Nb3TaN4 (P-6m2) by PET-OMat-S (machine-learned potential) => wavenumber of the lowest-lying optical phonon at the Brillouin zone centre (negative if imaginary) 107.3 cm^-1
zinc-blende boron monophosphide (F-43m, no. 216), biaxial ε∥ = +2.4%, (001) plane by r²SCAN => electron effective mass m* 0.30 m_e [lab value: unstrained BP (zincblende, F-43m): electron mass 0.67 m_e (300 K)]